Simulation summary

$\mathrm{Lu_{Sn}}$ in columbite-type tin(IV) oxide (1 in 8) was studied in AM05, where its total spin moment m$_s$ of the cell equals 0.998 μB and its maximum spin magnetic moment on a single atom equals 0.130 μB.

Within vdW-DF2, $\mathrm{Al_{Sn}}$ (12-fold site) in ZrTi$_6$Sn$_4$ (C2/m) (1 in 12) is found to have a N(E) within ~0.4 eV of E$_F$ of 1.110 states/eV per atom.

Within MACE-MPA-0 (machine-learned potential), $\mathrm{Ni_{Pt}}$ in LaPt$_4$Ag (F-43m) (1 in 16) is found to have a substitutional energy of 0.57 eV.

$\mathrm{As_{S}}$ (site 5 of 6) in Cd$_2$Hg$_3$ZnS$_6$ (P3m1) (1 in 24) was studied in r2SCAN, where its substitutional energy equals 2.15 eV.